When ZrO2 (Pca21) is calculated with r2SCAN meta-GGA, the thermal pressure coefficient along the a axis at 300 K is 4.7 MPa/K, the compressive thermal stress along b per unit temperature rise in a fixed cell at 300 K is 4.5 MPa/K and the thermal pressure coefficient along the c axis at 300 K is 4.3 MPa/K. When β-selenious anhydride is calculated with r2SCAN+rVV10, the thermal pressure coefficient along the a axis at 300 K is 2.8 MPa/K, the compressive thermal stress along b per unit temperature rise in a fixed cell at 300 K is 2.0 MPa/K and the thermal pressure coefficient along the c axis at 300 K is 2.1 MPa/K. We ran r2SCAN meta-GGA on Ca4Bi2O9 (P-3c1, trigonal) and found that its thermal pressure coefficient along the a axis at 300 K is 2.8 MPa/K, its compressive thermal stress along b per unit temperature rise in a fixed cell at 300 K is 2.8 MPa/K and its thermal pressure coefficient along the c axis at 300 K is 2.5 MPa/K. When Cr3AlB4 (Pmmm, orthorhombic) is calculated with r2SCAN meta-GGA, the thermal pressure coefficient along the a axis at 300 K is 3.8 MPa/K, the compressive thermal stress along b per unit temperature rise in a fixed cell at 300 K is 4.2 MPa/K and the thermal pressure coefficient along the c axis at 300 K is 4.2 MPa/K. We ran r2SCAN meta-GGA on D011 nickel trialuminide and found that its thermal pressure coefficient along the a axis at 300 K is 4.0 MPa/K, its compressive thermal stress along b per unit temperature rise in a fixed cell at 300 K is 4.3 MPa/K and its thermal pressure coefficient along the c axis at 300 K is 4.1 MPa/K. We ran r2SCAN meta-GGA on Ti3Al (P63/mmc) and found that its thermal pressure coefficient along the a axis at 300 K is 3.0 MPa/K, its compressive thermal stress along b per unit temperature rise in a fixed cell at 300 K is 3.0 MPa/K and its thermal pressure coefficient along the c axis at 300 K is 2.8 MPa/K. We ran r2SCAN meta-GGA on alpha-quartz germanium(IV) oxide (P3121, trigonal) and found that its thermal pressure coefficient along the a axis at 300 K is 1.1 MPa/K, its compressive thermal stress along b per unit temperature rise in a fixed cell at 300 K is 1.1 MPa/K and its thermal pressure coefficient along the c axis at 300 K is 0.68 MPa/K. We ran r2SCAN meta-GGA on elemental ruthenium (P63/mmc, hexagonal) and found that its thermal pressure coefficient along the a axis at 300 K is 8.5 MPa/K, its compressive thermal stress along b per unit temperature rise in a fixed cell at 300 K is 8.5 MPa/K and its thermal pressure coefficient along the c axis at 300 K is 7.0 MPa/K. We ran r2SCAN meta-GGA on ordered TiGe0.25Si1.75 (I212121, orthorhombic) and found that its thermal pressure coefficient along the a axis at 300 K is 3.8 MPa/K, its compressive thermal stress along b per unit temperature rise in a fixed cell at 300 K is 4.3 MPa/K and its thermal pressure coefficient along the c axis at 300 K is 4.2 MPa/K. When Bi2MgO6 (P42/mnm) is calculated with r2SCAN meta-GGA, the thermal pressure coefficient along the a axis at 300 K is 2.2 MPa/K, the compressive thermal stress along b per unit temperature rise in a fixed cell at 300 K is 2.2 MPa/K and the thermal pressure coefficient along the c axis at 300 K is 3.0 MPa/K. We ran r2SCAN meta-GGA on Mo3B2 (P4/mbm) and found that its thermal pressure coefficient along the a axis at 300 K is 5.5 MPa/K, its compressive thermal stress along b per unit temperature rise in a fixed cell at 300 K is 5.5 MPa/K and its thermal pressure coefficient along the c axis at 300 K is 5.6 MPa/K. When Ti2GaC MAX phase (P63/mmc, hexagonal) is calculated with r2SCAN meta-GGA, the thermal pressure coefficient along the a axis at 300 K is 3.4 MPa/K, the compressive thermal stress along b per unit temperature rise in a fixed cell at 300 K is 3.4 MPa/K and the thermal pressure coefficient along the c axis at 300 K is 3.2 MPa/K. When La3Ni2B2N3 (I4/mmm, tetragonal) is calculated with r2SCAN meta-GGA, the thermal pressure coefficient along the a axis at 300 K is 4.1 MPa/K, the compressive thermal stress along b per unit temperature rise in a fixed cell at 300 K is 4.1 MPa/K and the thermal pressure coefficient along the c axis at 300 K is 5.3 MPa/K. When tetragonal chromium monoboride is calculated with r2SCAN meta-GGA, the thermal pressure coefficient along the a axis at 300 K is 5.2 MPa/K, the compressive thermal stress along b per unit temperature rise in a fixed cell at 300 K is 5.2 MPa/K and the thermal pressure coefficient along the c axis at 300 K is 4.3 MPa/K. When dinickel phosphide (P-62m, hexagonal) is calculated with r2SCAN meta-GGA, the thermal pressure coefficient along the a axis at 300 K is 8.7 MPa/K, the compressive thermal stress along b per unit temperature rise in a fixed cell at 300 K is 8.7 MPa/K and the thermal pressure coefficient along the c axis at 300 K is 10.3 MPa/K. When MnAl6 (Cmcm, orthorhombic) is calculated with r2SCAN meta-GGA, the thermal pressure coefficient along the a axis at 300 K is 4.1 MPa/K, the compressive thermal stress along b per unit temperature rise in a fixed cell at 300 K is 4.8 MPa/K and the thermal pressure coefficient along the c axis at 300 K is 3.9 MPa/K. We ran r2SCAN meta-GGA on AlB2-type CrB2 (P6/mmm) and found that its thermal pressure coefficient along the a axis at 300 K is 4.0 MPa/K, its compressive thermal stress along b per unit temperature rise in a fixed cell at 300 K is 4.0 MPa/K and its thermal pressure coefficient along the c axis at 300 K is 4.8 MPa/K. We ran r2SCAN meta-GGA on chalcopyrite ZnSiAs2 (I-42d) and found that its thermal pressure coefficient along the a axis at 300 K is 1.6 MPa/K, its compressive thermal stress along b per unit temperature rise in a fixed cell at 300 K is 1.6 MPa/K and its thermal pressure coefficient along the c axis at 300 K is 1.3 MPa/K. We ran r2SCAN+rVV10 on rhombohedral boron monosulfide and found that its thermal pressure coefficient along the a axis at 300 K is 1.7 MPa/K, its compressive thermal stress along b per unit temperature rise in a fixed cell at 300 K is 1.7 MPa/K and its thermal pressure coefficient along the c axis at 300 K is 0.38 MPa/K. We ran r2SCAN meta-GGA on BaZnGe (P63/mmc, hexagonal) and found that its thermal pressure coefficient along the a axis at 300 K is 2.0 MPa/K, its compressive thermal stress along b per unit temperature rise in a fixed cell at 300 K is 2.0 MPa/K and its thermal pressure coefficient along the c axis at 300 K is 2.0 MPa/K. We ran r2SCAN meta-GGA on Zr2Ga (I4/mcm, tetragonal) and found that its thermal pressure coefficient along the a axis at 300 K is 2.8 MPa/K, its compressive thermal stress along b per unit temperature rise in a fixed cell at 300 K is 2.8 MPa/K and its thermal pressure coefficient along the c axis at 300 K is 3.7 MPa/K. When orthorhombic perovskite lanthanum indium oxide is calculated with r2SCAN meta-GGA, the thermal pressure coefficient along the a axis at 300 K is 3.2 MPa/K, the compressive thermal stress along b per unit temperature rise in a fixed cell at 300 K is 3.5 MPa/K and the thermal pressure coefficient along the c axis at 300 K is 4.2 MPa/K. We ran r2SCAN+rVV10 on β-iron monoselenide (P4/nmm, tetragonal) and found that its thermal pressure coefficient along the a axis at 300 K is 1.5 MPa/K, its compressive thermal stress along b per unit temperature rise in a fixed cell at 300 K is 1.5 MPa/K and its thermal pressure coefficient along the c axis at 300 K is 0.87 MPa/K. We ran r2SCAN meta-GGA on 8H-SiC (P63mc) and found that its thermal pressure coefficient along the a axis at 300 K is 1.6 MPa/K, its compressive thermal stress along b per unit temperature rise in a fixed cell at 300 K is 1.6 MPa/K and its thermal pressure coefficient along the c axis at 300 K is 1.6 MPa/K. We ran r2SCAN meta-GGA on elemental gallium (Cmce, orthorhombic) and found that its thermal pressure coefficient along the a axis at 300 K is 3.9 MPa/K, its compressive thermal stress along b per unit temperature rise in a fixed cell at 300 K is 3.1 MPa/K and its thermal pressure coefficient along the c axis at 300 K is 3.0 MPa/K. We ran r2SCAN meta-GGA on Ba3Rh(CN)3 (P63/m, hexagonal) and found that its thermal pressure coefficient along the a axis at 300 K is 1.4 MPa/K, its compressive thermal stress along b per unit temperature rise in a fixed cell at 300 K is 1.4 MPa/K and its thermal pressure coefficient along the c axis at 300 K is 2.2 MPa/K. We ran r2SCAN+rVV10 on chalcopyrite cadmium tin diarsenide and found that its thermal pressure coefficient along the a axis at 300 K is 0.94 MPa/K, its compressive thermal stress along b per unit temperature rise in a fixed cell at 300 K is 0.94 MPa/K and its thermal pressure coefficient along the c axis at 300 K is 0.81 MPa/K. When Ba2MoO5 (Pna21, orthorhombic) is calculated with r2SCAN meta-GGA, the thermal pressure coefficient along the a axis at 300 K is 2.9 MPa/K, the compressive thermal stress along b per unit temperature rise in a fixed cell at 300 K is 3.2 MPa/K and the thermal pressure coefficient along the c axis at 300 K is 2.7 MPa/K. When MoRu3 (P-6m2, hexagonal) is calculated with r2SCAN meta-GGA, the thermal pressure coefficient along the a axis at 300 K is 6.3 MPa/K, the compressive thermal stress along b per unit temperature rise in a fixed cell at 300 K is 6.3 MPa/K and the thermal pressure coefficient along the c axis at 300 K is 7.5 MPa/K. We ran r2SCAN+rVV10 on 2H-tungsten(IV) sulfide (P63/mmc, hexagonal) and found that its thermal pressure coefficient along the a axis at 300 K is 1.8 MPa/K, its compressive thermal stress along b per unit temperature rise in a fixed cell at 300 K is 1.8 MPa/K and its thermal pressure coefficient along the c axis at 300 K is 0.56 MPa/K. When 9R-barium manganese trioxide (R-3m, rhombohedral) is calculated with r2SCAN+U, the thermal pressure coefficient along the a axis at 300 K is 3.9 MPa/K, the compressive thermal stress along b per unit temperature rise in a fixed cell at 300 K is 3.9 MPa/K and the thermal pressure coefficient along the c axis at 300 K is 3.5 MPa/K.